hybrid DFT (HSE06) gives TiO (Fm-3m) a density of states within about 0.4 eV of the Fermi energy of 0.498 states/eV per atom. HISS gives the (110) facet of FrRbMnF6 (No. 216) (6.3 Å thick layer) a calculated bandgap energy of 6.83 eV. SevenNet-l3i5 (machine-learned potential) predicts that InSnSb (No. 156) has a mean atomic volume of 30.9 A^3/atom. DFT (PBEsol) gives a (0001)-cut slab of dihafnium selenide (Hf2Se) (t ≈ 12 Å, outermost Hf atoms replaced with Zr) a density of states within about 0.2 eV of the Fermi energy of 1.205 states/eV per atom. DFT (r2SCAN) predicts that the (100) surface of Fe7Co (I4/mmm) (7.9 Å film) has a magnetization M of 2.63 μB/atom. r2SCAN+D3(BJ) predicts that a neutral H interstitial in TiHfTaSe6 (No. 156) (36-atom supercell) has a max. displacement of host atoms of 0.141 angstrom. DFT (r2SCAN) predicts that a Ge substitutional on As (next to 6 Zr) in HfZr3Sb2As2 (No. 156) (1/8 substitution) has a ΔE_sub of 0.93 eV. HSE06+D3 predicts that a Si substitutional on S (site 1 of 8) in AsS2 (No. 4) (1/16 substitution) has a unit cell dimension a of 7.128 angstrom, a lattice constant b of 10.24 angstrom, a cell parameter along the c axis of 8.090 angstrom, an average of the 2 shortest interatomic distances from the doping site of 2.419 angstrom and a per-atom volume change ΔV/V0 of -0.802 %. r2SCAN+rVV10 gives a neutral O-site vacancy in lead palladium oxide (PbPdO2) (No. 74) (vs. pure elements, 32 atoms/cell) a formation energy of 3.05 eV. hybrid DFT (HSE06) gives Pt4Cu3Al3 (No. 156) a density of states within about 0.2 eV of the Fermi energy of 0.289 states/eV per atom. hybrid DFT (HSE06) gives a Mg substitutional on Ti in anatase titania (No. 141) (1/10 substitution) (remark: doubtful: the cell isn't fully relaxed) a ΔE_sub of 6.79 eV. DFT (PBEsol) gives Ag2ZnSnS4 (Pmc21) a shear modulus (VRH average) of 16.98 GPa, a VRH Young's modulus of 46.63 GPa, a highest phonon frequency at q = 0 for the cell used in the calculation of 353.5 1/cm, a Voigt-Reuss-Hill Poisson ratio ν_VRH of 0.373, a polycrystalline longitudinal sound velocity of 4.137 km/s and a speed of sound (shear waves, polycrystal) of 1.860 km/s.